Simulation summary

DFT-LDA run on TiCu (P-6m2), (11-20) surface, 6.6 Å film finished: density of states within about 0.2 eV of the Fermi level = 1.216 states/eV per atom
GGA-PBE run on bcc Fe finished: density of states within about 0.2 eV of the Fermi level = 0.896 states/eV per atom, mean Fermi velocity = 4.159 10⁵ m/s, spin polarisation near the Fermi level = 48.76 %, largest spin moment on one atom = 2.155 μB [experiment: ordered moment = 2.18 μB (for Fe, net of 3d and 4s parts, neutron diffraction)]